Calculated properties

formula  space group  case  theory  remark  result
Hf  P63/mmc, hexagonal  in tension along [2-1-10], other stresses relaxed  RPBE  the same calculation in r2SCAN missed its lab check  ideal tensile strength (first peak of the true stress) 5.69 GPa
subsurface F_i in Pd(111)  -  1.7 F atoms/nm², most stable site 2.15 to 4.3 Å deep  rev-vdW-DF2  a host atom moved far off its site  height of F above the clean surface's top atoms -2.76 Å; distance from F to the nearest Pd 2.06 Å; Bader charge of F -0.64 e
bare Al(111) surface  -  reaction Ni(CO)4 → Ni(CO)3* + CO* (dissociative adsorption), 1.10 nm² cell  transition-state theory on RPBE//r2SCAN+rVV10  r2SCAN+rVV10 missed its lab check on barriers; the saddle may be that of another motion; this method's largest rise lies between other states  log10 of the rate of crossing the barrier in s⁻¹ (from the gas at 1 Torr, per free site, 200 °C) -8.7; log10 of the rate of crossing the barrier in s⁻¹ (from the gas at 1 Torr, per free site, 300 °C) -7.1; log10 of the rate of crossing the barrier in s⁻¹ (from the gas at 1 Torr, per free site, 400 °C) -5.9
zircon (O4SiZr)  -  P-H pair (P_Si–H_i), charge -1, spin 1/2, about C1 symmetry, nucleus: P with 1 H at 1.38 Å and 4 O at 1.58 to 1.71 Å, part of the defect, 3.83 Å from the atom with the most spin  PBEsol on HSE06 geometries  this charge is never the stable one; the isotropic part lacks core polarization; in a test radical the isotropic part was over 25% off the all-electron value  isotropic ³¹P hyperfine coupling a 14.0 MHz; axial ³¹P hyperfine coupling b (A∥ = a + 2b) 4.15 MHz